Computed values

r2SCAN+U run on rhombohedral Li2NiSn3O8 (R-3m) finished: absolute value of the nuclear quadrupole coupling constant of nickel = 1.76 MHz, highest Ni NQR frequency = 0.882 MHz, Vzz at the Sn nucleus = 10.8 ×10²¹ V/m², quadrupole asymmetry parameter for tin = 0.45
r2SCAN meta-GGA run on tetragonal Y3Ga2 (P4/mbm) finished: Vzz at the Ga nucleus = -3.03 ×10²¹ V/m², quadrupole asymmetry parameter for gallium = 0.06, absolute value of the nuclear quadrupole coupling constant of gallium = 12.5 MHz, highest Ga NQR frequency = 6.26 MHz
r2SCAN meta-GGA run on orthorhombic CoRuIr4 (Cmc21), 99Ru Mössbauer spectroscopy finished: δIS (Ru, rel. to Ru metal) = -0.14 mm/s, ruthenium nuclear quadrupole coupling e²Qq = 0.16 mm/s, Vzz at the Ru nucleus = 2.02 ×10²¹ V/m², quadrupole asymmetry parameter for ruthenium = 0.72
r2SCAN+rVV10 run on orthorhombic CeTbSe2S (Cmcm) finished: average Bader volume of Ce = 20.6 Å^3, average Bader volume of Tb = 16.4 Å^3, average Bader volume of Se = 32.0 Å^3, average Bader volume of S = 28.6 Å^3
r2SCAN meta-GGA run on tetragonal La2Au2Sn (P4/mbm) finished: calculated band gap = 0.00 eV
r2SCAN meta-GGA run on SrLaCu2AmO6 (I4mm) finished: minimum copper–oxygen bond distance d_min = 1.92 Å, minimum lanthanum–oxygen bond distance d_min = 2.22 Å, minimum americium–oxygen bond distance d_min = 2.42 Å, minimum strontium–oxygen bond distance d_min = 2.44 Å
r2SCAN+U run on tetragonal nickel niobate (NiNb2O6) (P42/mnm) finished: absolute value of the nuclear quadrupole coupling constant of niobium = 22.7 MHz, highest Nb NQR frequency = 3.53 MHz
r2SCAN+rVV10 shifted to the HSE06 gap run on monoclinic Rb2Tb2NpS6 (C2/m) (remark: 4f levels left out) finished: absorption threshold for vertical transitions at α = 1 μm⁻¹ = 3.17 eV, calculated absorption onset energy minus bandgap = 0.20 eV, absorption threshold for vertical transitions at α = 10 μm⁻¹ = 3.94 eV, direct optical absorption coefficient α at λ = 589 nm = 0.00 per μm, ideal solar cell efficiency for a 0.5 μm thick absorber with direct absorption only = 1.9 %